DFT (LDA) run on polar orthorhombic (Pca21) Hf0.25Zr0.75O2 with Al on 6.25% of the cation sites and compensating vacancies on 1.56% of the O sites, stress-free, one quasi-random Zr23Hf7Al2O63 cell finished: mean static dielectric constant at fixed strain = 28.1, static relative permittivity ε_r along the long axis a at constant strain = 21.0, strain-clamped static dielectric constant ε_bb = 26.8, static dielectric constant along the polar c axis at fixed strain = 36.4
HSE06 on r²SCAN geometries run on amorphous oxide of In and Ga in the atomic ratio 1:2, O atom (neighbours Ga at 1.80 Å (which has 4 O), In at 2.07 Å (4 O), Ga at 2.21 Å (4 O); 2.54 Å from the defect) at an O vacancy holding two H (charge 0; as two H on metals; the missing O was bonded to 2 In and 1 Ga; nearest metals Ga at 1.9 Å, Ga at 2.7 Å, In at 2.9 Å, Ga at 3.2 Å and In at 3.3 Å) (remark: such values missed their lab check; a learned potential made the glass) finished: ¹⁷O quadrupole coupling constant (C_Q) = -4.65 MHz, EFG tensor asymmetry = 0.81
ωB97M-V//r²SCAN+rVV10 run on hydroxylated m-HfO2(-111), OH_t = 2.3 nm⁻² and OH_br = 2.3 nm⁻² (t = terminal, br = bridging), reaction O-SiH2(NHtBu)* + H2O → O-SiH2(OH)* + tBuNH2 (co-reactant's ligand exchange; following O-H* + SiH2(NHtBu)2 → O-SiH2(NHtBu)* + tBuNH2; the grafted Si is bonded to two O of the surface), 1.31 nm² supercell (remark: r2SCAN+rVV10 missed its lab check on barriers; a higher saddle may lie on the way; other bonds change too; the barrier may be largely the molecule's release from another site) finished: reverse activation barrier measured from the adsorbed final state = 1.84 eV
LAK on r²SCAN geometries run on low-density amorphous InGaZnO4 (5.53 g/cm³), In atom (neighbours O at 2.05, 2.18, 2.20 and 2.31 Å; nearest metal Zn at 3.04 Å; 1.93 Å from the defect) with the most spin in its sphere at an O vacancy with one H 2.4 Å away (charge 0; as H on metal; the missing O was bonded to 2 In and 1 Zn; the metals nearest to the vacant site are In at 1.9 Å, In at 2.3 Å, Zn at 2.4 Å, In at 3.2 Å and Zn at 3.3 Å) (remark: not checked against measurements; a learned potential made the glass; the isotropic part lacks core polarization; this form is never the stable one in HSE06) finished: isotropic hyperfine interaction with the indium-115 nucleus = 4827 MHz, A_min(¹¹⁵In) (hyperfine principal value of smallest magnitude) = 4718 MHz, ¹¹⁵In HFCC (intermediate-magnitude principal component) = 4719 MHz, ¹¹⁵In HFCC (largest-magnitude principal component) = 5045 MHz